Ti3Al in P63/mmc, neutral Al-on-Ti antisite, 24-atom cell, Al-rich / PET-OMat-S (machine-learned potential) / defect formation energy: -0.7 eV
zirconium molybdate in P-3m1, Zn atom occupying a Mo lattice site, 16.7% Zn doping / HSE06+D3(BJ) / calculated widest gap near the Fermi level: 1.710 eV / calculated gap between filled and empty levels: 0.233 eV / net spin moment of the cell: 4 μB / largest spin moment on one atom: 1.528 μB
Hf4ZrTiS2Se10 in P1 / rev-vdW-DF2 / energy of formation: -1.4 eV per atom
Rh4Zn2SnSi in P4/mmm, Bi atom occupying a Sn lattice site, substituted fraction x = 1/4 / r2SCAN+D3(BJ) / substitution energy: 1.7 eV